Calculated properties

1. hexagonal Ir<sub>3</sub>HfCa<sub>2</sub> (P6<sub>3</sub>/mmc, hexagonal), (10-10) facet, 9.8 Å thick: hybrid DFT (HSE06) computed VBM–CBM gap 0.00 eV
2. orthorhombic Ag<sub>4</sub>Zr (Immm, orthorhombic), (001) facet, 21.8 Å thick: hybrid DFT (HSE06) computed VBM–CBM gap 0.00 eV
3. Sc6Ru4Ir (Imm2): hybrid DFT (HSE06) computed VBM–CBM gap 0.00 eV
4. monoclinic Hf<sub>5</sub>YN<sub>6</sub> (C2/m, monoclinic), (010) facet, 9.6 Å thick: HSEsol computed VBM–CBM gap 0.00 eV
5. monoclinic ZrKO<sub>3</sub> (C2/m, monoclinic): hybrid DFT (HSE06) (remark: doubtful: two programs disagree under PBEsol) computed VBM–CBM gap 4.88 eV
6. InAlPAs (P2221): DFT (r2SCAN) computed VBM–CBM gap 1.62 eV
7. monoclinic PbK<sub>2</sub>SeTe (P2<sub>1</sub>/m, monoclinic), (010) facet, 9.0 Å thick: DFT (r2SCAN) computed VBM–CBM gap 2.11 eV
8. monoclinic Al<sub>10</sub>Ir<sub>3</sub>NiCo<sub>4</sub>Pt<sub>2</sub> (Cm, monoclinic): DFT (PBEsol) computed VBM–CBM gap 0.00 eV
9. Sn<sub>3</sub>ScMg<sub>2</sub>, (100)-oriented slab, t<sub>film</sub> ≈ 9 Å, surface ∥ parent {110}_tet, In replacing the outermost Mg: DFT (LDA) computed VBM–CBM gap 0.00 eV
10. trigonal Zr<sub>2</sub>O (P-3m1, trigonal), (11-20) facet, 8.2 Å thick: hybrid DFT (HSE06) computed VBM–CBM gap 0.00 eV
11. Pb3Sn3SeTe5 (P2/m): HISS computed VBM–CBM gap 0.22 eV
12. trigonal Ni<sub>2</sub>LaMgP<sub>2</sub> (P-3m1, trigonal): DFT (LDA) computed VBM–CBM gap 0.00 eV